* tetragonal YSc2PbN [P4/mmm, tetragonal], element: N, hole: whole: r2SCAN, with a whole hole X-ray absorption cross section at the first maximum of the nitrogen K edge in the full-core-hole approximation 1.326 Mb